Calculated properties

We ran r²SCAN molecular dynamics on the recoil ejection of SiH3 from the surface of slab of Si(100)-(2×1) with each dimer atom capped by one H and HCl subsequently added at an areal density of 5.1 nm⁻² (kick along the outward normal to the group SiH3 as a whole, which has 1 Si-Si bond to the surface and whose Si lies 2.39 Å below the highest atom, 1.18 nm² cell at 0 K) (remark: this method missed its lab check on differences between elements' cohesive energies; may be off, as the trajectory didn't conserve energy well; the threshold for a recoil of one of its atoms alone could be quite different) and found that its recoil energy at the ejection threshold is 3.90 eV and its ratio of the threshold recoil energy T$_{th}$ to the fixed-atom removal energy E$_{rem}$ is 1.38.
When the recoil ejection of HfCl4 from the surface of HCl-dosed clean amorphous HfO$_{2}$, 7.5 HCl/nm² (kick along the outward normal to the group HfCl4 as a whole with ligands that it shared with its neighbours, which has 2 Hf-Cl and 2 Cl-Hf bonds to the surface and whose Hf lies 2.09 Å below the highest atom, 1.19 nm² cell at 0 K) is calculated with r²SCAN molecular dynamics (remark: not checked against measurements; may be off, as the trajectory didn't conserve energy well; a learned potential made the glass; the threshold for a recoil of one of its atoms alone could be quite different), the recoil energy at the ejection threshold is 3.94 eV and the ratio of the threshold recoil energy T$_{th}$ to the fixed-atom removal energy E$_{rem}$ is 0.86.
When the recoil ejection of AlF from the surface of clean Al(110) + 6.7 F/nm² (kick along the outward normal to the group AlF as a whole with ligands that it shared with its neighbours, which has 7 Al-Al and 1 F-Al bonds to the surface and whose Al lies 3.85 Å below the highest atom, 0.90 nm² cell at 0 K) is calculated with r²SCAN molecular dynamics (remark: this method missed its lab check on differences between elements' cohesive energies; it passes close to another atom; the threshold for a recoil of one of its atoms alone could be quite different), the recoil energy at the ejection threshold is 4.36 eV and the ratio of the threshold recoil energy T$_{th}$ to the fixed-atom removal energy E$_{rem}$ is 1.05.
When the recoil ejection of NH from the surface of (0001) surface of β-Si$_{3}$N$_{4}$ bearing 6.0 F and 6.0 NH per nm² (kick 25° from the outward normal at a random open azimuth to the group NH as a whole, which has 2 N-Si bonds to the surface and whose N lies 1.32 Å below the highest atom, 1.50 nm² cell at 0 K) is calculated with r²SCAN molecular dynamics (remark: not checked against measurements; the threshold for a recoil of one of its atoms alone could be quite different), the recoil energy at the ejection threshold is 11.2 eV and the ratio of the threshold recoil energy T$_{th}$ to the fixed-atom removal energy E$_{rem}$ is 1.47.
We ran r²SCAN molecular dynamics on the recoil ejection of MoS from the surface of clean Mo(110) + 4.8 S/nm² (kick along the outward normal to the group MoS as a whole with ligands that it shared with its neighbours, which has 10 Mo-Mo, 1 Mo-S and 2 S-Mo bonds to the surface and whose Mo lies 1.74 Å below the highest atom, 0.84 nm² cell at 0 K) (remark: this method missed its lab check on differences between elements' cohesive energies; it probably has to squeeze past another atom; the threshold for a recoil of one of its atoms alone could be quite different) and found that its recoil energy at the ejection threshold is 10.9 eV and its ratio of the threshold recoil energy T$_{th}$ to the fixed-atom removal energy E$_{rem}$ is 1.07.